DSH gives Ge3S5Se (#8) (ε_biax = +2% in the (001) plane) a theoretical energy band gap of 1.3 eV.